Calculated properties

With r2SCAN+rVV10, we obtain for GaN(100) (F-43m) on top of BaHBr(001) (P4/nmm) a work of separation of 1.58 J/m², a shortest distance across of 2.45 Å and an interface dipole of 2.58 eV.
Calculations on AlP(100) (F-43m) on top of CaGeN2(001) (I-42d) with r2SCAN+rVV10 yield a work of separation of 3.68 J/m², a shortest distance across of 1.92 Å and an interface dipole of 2.84 eV.
Calculations on LiCl(100) (Fm-3m) on top of Pd3P2S8(0001) (P-3m1) with r2SCAN+rVV10 yield a work of separation of 0.0835 J/m², a shortest distance across of 3.29 Å and an interface dipole of 0.0133 eV.
Calculations on Mo2C(010) (Pbcn) on top of W2C(010) (Pbcn), fit 3 with r2SCAN+rVV10 yield a work of separation of 7.61 J/m², a shortest distance across of 2.10 Å and a contact potential of -0.325 eV.
Calculations on Hf2Si(001) (I4/mcm) on top of Ca2Si(100) (Pnma) with r2SCAN+rVV10 (remark: this method failed a lab check: work of separation) yield a work of separation of 1.74 J/m².
With r2SCAN+rVV10, we obtain for NaMgF3(101) (Pnma) on top of Lu2O3(100) (Ia-3) a work of separation of 1.36 J/m², a shortest distance across of 2.00 Å and an interface dipole of 0.238 eV.
Calculations on Au(100) (Fm-3m) on top of HfSiO4(110) (I41/amd) with r2SCAN+rVV10 (remark: this method failed a lab check: work of separation) yield a work of separation of 0.486 J/m².
With r2SCAN+rVV10, we obtain for CdSe(10-10) (P63mc) on top of HgCdTe2(100) (P-4m2) [zincblende (110)] a work of separation of 0.261 J/m², a shortest distance across of 2.80 Å and an interface dipole of 0.466 eV.
With r2SCAN+rVV10, we obtain for Pnma BaCu2Se2(101) on R-3m Sb2Te2Se(0001) a work of separation of 0.361 J/m² and a shortest distance across of 2.71 Å.
With r2SCAN+rVV10, we obtain for Ba3SnO(100) (Pm-3m) on top of KF(100) (Fm-3m) (remark: this method failed a lab check: work of separation) a work of separation of 0.467 J/m².
Calculations on LiBr(110) (Fm-3m) on top of CsBr(110) (Pm-3m), fit 2 with r2SCAN+rVV10 yield a work of separation of 0.246 J/m², a shortest distance across of 2.57 Å and an interface dipole of 0.519 eV.
With r2SCAN+rVV10, we obtain for BaMg2Bi2(10-11) (P-3m1) on top of CuBSe2(110) (I-42d) a work of separation of 0.354 J/m², a shortest distance across of 2.76 Å and an interface dipole of -0.298 eV.